DFT results

When a surface Hf atom (bonded to 4 F and 4 O; 2.2 Å below the adsorbate-free surface's top heavy atom) beside intact adsorbed HNMe2 on fluorinated monoclinic HfO2(-111) with a surface F density of 18.3 × 10¹⁴ cm⁻² (at a coverage of 0.76/nm²) is calculated with r²SCAN ΔSCF on r²SCAN+rVV10 geometries (remark: its lab check passed, but had no case like this; the surface is metastable, as it has a lower form; a bond of the surface opens; less sure for a transition metal in a compound), the Hf 4f7/2 core-level shift with respect to the substrate line is 0.97 eV, the initial-state component of the Hf 4f7/2 binding energy shift with respect to the substrate line is 0.64 eV and the Hf 4f7/2 XPS shift due to final-state effects, measured from the substrate's own peak is 0.33 eV.